DFT results

HSE06 hybrid DFT run on H8PNF2 (F-43m) finished: calculated electronic band gap = 7.65 eV
r²SCAN+SOC run on Ti3PtN (Pm-3m), on the lattice of Cr3PtN finished: density of states within about 0.2 eV of the Fermi energy = 0.559 states/eV per atom
HSE06 hybrid DFT run on LaAu4ZnIn (I-4m2) finished: formation energy per atom = -0.57 eV atom⁻¹
r²SCAN-L run on BePbSb2 (I-42d) finished: cell volume per atom = 29.5 Å³ per atom
r2SCAN meta-GGA run on VPd2Ni (P4/mmm), on the lattice of VPd2Au (remark: doubtful) finished: density of states within about 0.2 eV of the Fermi energy = 0.815 states/eV per atom, mean magnitude of the group velocity on the Fermi surface = 3.611 10⁵ m/s, spin polarization around the Fermi energy = -2.86 %
HSE06 hybrid DFT run on B2NP (Pmn21) finished: formation energy per atom = -0.35 eV atom⁻¹
PBE0-1/3+SOC run on Cs3H2F (Immm) finished: calculated electronic band gap = 5.09 eV
r2SCAN meta-GGA run on GaAl3N3As (Cm), at 2 GPa finished: cell volume per atom = 13.1 Å³ per atom